{"formula": "gas-phase abstraction Rh(CH3NC(CH3)NCH3)(CO)2 + O → Rh(CH3NC(CH2)NCH3)(CO)2 + OH", "case": "Me-amd: N,N'-dimethylacetamidinate", "xc": "ωB97M-V//ωB97X-D3(BJ)", "remark": "this method missed its lab check on transition metals' reaction enthalpies", "enthalpy of reaction at 298 K [kJ/mol]": -25.3, "Gibbs free energy of reaction at 100 °C and 1 bar [kJ/mol]": -33.4, "Gibbs free energy of reaction at 200 °C and 1 bar [kJ/mol]": -36.2, "Gibbs free energy of reaction at 300 °C and 1 bar [kJ/mol]": -39.2, "Gibbs free energy of reaction at 400 °C and 1 bar [kJ/mol]": -42.4}
{"formula": "cubic MgO", "sg": "Fm-3m", "case": "lithium-for-magnesium substitution paired with a sodium-for-magnesium substitution, charge -1, spin 1/2, about Cs symmetry, nucleus: Na with 6 O at 2.20 to 2.26 Å, part of the defect, 2.26 Å from the atom with the most spin", "xc": "DD-PBE0 on HSE06 geometries", "remark": "HSE06, which gave the structure, may spread the hole too far", "²³Na nuclear quadrupole coupling constant [MHz]": 3.17, "net spin within the atom's Voronoi cell [electrons]": 0.002}
{"formula": "SiN(C(CH3)(NCH3))(CH3) adsorbed on Ni/Si-terminated NiSi(010) (axes b < a < c)", "xc": "rev-vdW-DF2", "shortest N-Si distance (adsorbate N, surface Si) [angstrom]": 1.88, "shortest Si-Ni distance (adsorbate Si, surface Ni) [angstrom]": 2.20, "d_min(Si_ads-Si_surf) [angstrom]": 2.35, "longest intra-adsorbate C-N bond length [angstrom]": 1.47, "C–C bond length in the adsorbate [angstrom]": 1.50, "d(N–Si) in the adsorbate [angstrom]": 1.83}
{"formula": "the reaction CH3OH* → CH2OH* + H* on Ir(111) precovered with 2.9 CH2CHCH2 per nm²", "case": "1.03 nm² cell", "xc": "r2SCAN+rVV10//rev-vdW-DF2", "remark": "not checked against measurements", "reaction energy for separately adsorbed reactants and products [eV]": -0.32}
{"formula": "F-covered AlN(0001) (3 F per 4 topmost Al)", "case": "surface Al atom (bonded to F and 3 N; 1.7 Å below the adsorbate-free surface's top heavy atom; one of 3 alike) beside intact adsorbed AlMe3, coverage 1.00 per nm²", "xc": "HSE06 ΔSCF on r2SCAN+rVV10 geometries", "remark": "its lab check passed, but had no case like this; the slab has an unscreened polarization field; the slab's own field lowers the top's lines by roughly 0.55 eV against the substrate's; its calibration, in a metal, may not carry over; a bond of the surface opens", "Al 2p3/2 binding energy (referenced to the vacuum level of the adsorbate-free surface, calibrated to one measured line) [eV]": 79.75}
{"formula": "amorphous In-Ga-Zn-O (In:Ga:Zn = 2:1:3)", "case": "O atom (bonded to 1 Ga and 3 Zn at 1.94 to 2.05 Å), defect-free, quenched sample 5", "xc": "r2SCAN", "remark": "such values missed their lab check; a learned potential made the glass", "¹⁷O quadrupolar coupling constant C_Q [MHz]": -2.21, "η (EFG)": 0.53}
{"formula": "amorphous Al2O3 on amorphous InGaZn4O7", "case": "Zn atom (bonded to 3 O at 1.97 to 2.07 Å and 1 N at 2.00 Å; bonded to the added N; 3.1 Å into the amorphous InGaZn4O7 from the interface) at an O vacancy with added N (charge +4; spin moment 1 μB; 1.7 Å into the amorphous InGaZn4O7 from the interface) in a stack", "xc": "r2SCAN ΔSCF on HSE06 geometries", "remark": "atoms' shifts narrowly missed their lab check; one small model of the interface; the mean of any spin-split line; includes a wider rearrangement of the stack; atoms move off their sites", "zinc 2p binding energy minus its average over the interior of the amorphous InGaZn4O7 lacking the defect [eV]": 1.23}
{"formula": "cubic ordered In0.25Al0.75As", "sg": "P-43m", "case": "boron-for-arsenic substitution, an ordered alloy", "xc": "r2SCAN", "remark": "this charge state isn't settled", "net atomic charge of B from Bader analysis, defect charge state 0 [e]": -1.99}
{"formula": "As dangling bond (backed by two Ga) with O in place of the As near the interface of Al2O3 on As-terminated GaAs(001)", "case": "0.7 Å into the GaAs from interface 1, the upper As-terminated (001) face of GaAs against Al2O3", "xc": "r2SCAN", "remark": "one site in one model; one charge is only metastable; the defect moves or rebonds away from this site; the carrier is trapped on other atoms nearby; its depth differs with its charge; the same calculation in HSE06 missed its lab check", "(+2/+1) charge transition level above the VBM of GaAs [eV]": -1.32}
{"formula": "gas-phase dissociative ionization e⁻ + CrCp(CO)(NO) → CrCp(NO) + CO⁺ + 2 e⁻", "xc": "r2SCAN-D4//ωB97X-D3(BJ)", "remark": "not checked against measurements; a ground state's spin is unsure", "thermochemical reaction threshold ΔE(0 K) [eV]": 15.55}
{"formula": "shorted parallel-plate capacitor made of (0001)-oriented WZ Al0.86B0.14N and (111)-oriented, nitrogen-terminated TiN electrodes", "case": "8 cation planes thick, ordered alloy with zigzag chains of the rarer cation, rock-salt TiN strained to fit the film, single domain", "xc": "PBEsol on r2SCAN+rVV10 geometries", "remark": "not checked against measurements; an electrode reconstructed; an interface reacted", "electric field in the film perpendicular to the interfaces (positive in the polarisation direction) [MV/cm]": -0.2}
{"formula": "H_i in the interface region of Al2O3 on In-terminated InP(001)", "case": "1.5 Å into the InP from interface 2, the lower cation-terminated (001) face of InP against Al2O3, bonded to 1 P at charge +1, bonded to 2 In at charge -1", "xc": "TASK", "remark": "one site in one model; a metastable level in HSE06; the same calculation in HSE06 missed its lab check", "(+1/0) charge transition level above the VBM of InP [eV]": 1.71, "(0/-1) charge transition level above the VBM of InP [eV]": 1.12}
{"formula": "amorphous In-Ga-Zn-O (In:Ga:Zn = 3:2:1)", "case": "Zn atom (bonded to 4 O; 3.76 Å from the defect) at interstitial H (charge -1; as H on metal; nearest metals Ga at 1.6 Å, In at 2.3 Å, Zn at 2.7 Å, In at 2.8 Å and In at 3.3 Å)", "xc": "HSE06 on r2SCAN geometries", "remark": "such values missed their lab check; a learned potential made the glass; usually not the lowest form at this charge", "⁶⁷Zn quadrupolar coupling constant C_Q [MHz]": 46.2}
{"formula": "initially bare HfN(100), after adsorbing 1.2 F per nm²", "case": "reaction 1/2 F2(g) → F(surface), 0.81 nm² cell", "xc": "r2SCAN+rVV10", "remark": "not checked against measurements", "mean differential reaction energy over the range from zero to this coverage [eV]": -5.56}
{"formula": "zinc blende GaP", "case": "oxygen-for-phosphorus substitution, charge 0, C3v symmetry", "xc": "HSE06 at r2SCAN's lattice", "average O–Ga bond length (3 bonds of the defect O, 64-site supercell, single k-point) [angstrom]": 2.007}
{"formula": "the aqueous cleavage of the Si-N bond of Si(NH2)F2-NHSiH3 (a cluster model of silicon nitride) by HF with H3PO4", "case": "3 further explicit waters, etchant at 1 mol/L, its parts already together, associative path", "xc": "B3LYP-D4/C-PCM", "remark": "this method missed its lab check; probably overstates the barrier, as another protonated group would leave first; ωB97M-V's Si-N barriers are far below those from measured etch rates", "increase in Gibbs energy at 25 °C across the pair of points setting the barrier in ωB97M-V [kJ/mol]": 87.7}
{"formula": "low-density a-InGaZnO4 (ρ = 5.53 g/cm³)", "case": "O atom (neighbours Zn at 1.96 Å (which has 4 O), Zn at 2.14 Å (4 O), In at 2.14 Å (6 O), In at 2.21 Å (3 O); 2.95 Å from the defect) at an O vacancy (charge 0; the missing O was bonded to 2 In and 1 Zn; nearest metals In at 1.6 Å, In at 1.9 Å, Zn at 3.4 Å, Zn at 3.4 Å and Zn at 3.5 Å)", "xc": "LAK with a full core hole on r2SCAN geometries", "remark": "such values missed their lab check; a learned potential made the glass", "ΔE_onset (O K-edge XAS, relative to the same atom without the defect) [eV]": 0.01, "O K-edge XAS centroid shift vs. the same atom in the defect-free structure [eV]": -0.28}
{"formula": "P substituting for Si at the (103)[010] symmetric tilt grain boundary in C11b WSi2", "case": "one solute atom per 1.00 nm²", "xc": "RPBE", "remark": "not checked against measurements", "E_seg at the most stable segregation site, relative to a substitutional site in bulk WSi2 (negative if bound) [eV]": -0.17}
{"formula": "zinc blende GaSb", "case": "ruthenium interstitial", "xc": "r2SCAN+rVV10 with HSE06 band edges", "remark": "an unsure finite-size correction; a lower state may be missing; spin-orbit coupling matters here, and is left out; less sure for a partly filled d or f shell; a charge may not be stable; the guest may have taken a host atom's site", "charge-state transition level (2+/+) referenced to the VBM [eV]": 0.06, "charge-state transition level (2+/+) under the CBM [eV]": 0.82}
{"formula": "gaseous Ta(CH3)2Cl2F", "xc": "ωB97X-D3(BJ)", "μ_tot [D]": 1.54}
{"formula": "monoclinic ZrO2", "sg": "P21/c", "case": "Cl on O's site next to Ta on Zr's site, charge 0, spin 1, on the O site with 3 Zr at a mean 2.09 Å, about C1 symmetry, nucleus: Zr with 6 O at 2.03 to 2.26 Å and 1 Cl at 2.61 Å, 3.63 Å from the atom with the most spin", "xc": "PBEsol on HSE06 geometries", "remark": "hardly checked against measurements for such a metal; the isotropic part lacks core polarization", "anisotropic component (A∥ − A_iso)/2 of the ⁹¹Zr hyperfine tensor [MHz]": -0.51}
{"formula": "bromine-passivated Ge(100)-2×1 surface with one bromine atom on each dimer atom", "case": "etch step (*Ge)2(*GeBr)GeBr + H2O(g) → (*Ge)2(*GeBr)Ge(OH) + HBr(g) (H2O replacing Br), 1.28 nm² cell", "xc": "HSE06-D3(BJ)//r2SCAN+rVV10", "remark": "not checked against measurements", "energy change on adsorption of the intact reactant (negative if bound) [eV]": -0.44, "net energy change from isolated reactants to isolated products [eV]": 0.86, "ΔE (separated reactants → adsorbed products) [eV]": 0.54, "E_des of the gaseous product [eV]": 0.32}
{"formula": "reaction of neutral HF with SiF3-CH2NH2 in water that breaks the Si-C bond (cluster model of an as-made or post-plasma low-k film)", "case": "3 further explicit waters, etchant at 1 mol/L, associative path", "xc": "LC-ωPBE-D3(BJ)/SMD//B3LYP-D4", "remark": "this method missed its lab check", "relative Gibbs energy of the post-reaction complex (25 °C, separated reactants as zero) [kJ/mol]": -172.9}
{"formula": "gas-phase reaction of the precursor Ir(acac)(cod) with the co-reactant SiH2Cl2, giving Ir(SiH2Cl)(acac)(cod)Cl by oxidative addition", "case": "acac: acetylacetonate, cod: 1,5-cyclooctadiene", "xc": "ωB97X-D3(BJ)", "Hirshfeld charge of Ir in the first reactant [e]": 0.20, "length of the silicon–chlorine bond that reacts in the second reactant [angstrom]": 2.04, "Si–Cl Mayer bond order in the second reactant (reacting bond)": 1.18, "Hirshfeld partial charge on the Si atom of the second reactant [e]": 0.35}